Computed values

Crystal & Symmetry & Functional & Volume per atom [Å³ per atom] \\
\hline
Mg2Pb3S5 & R-3m, rhombohedral & OFR2 & 22.3 \\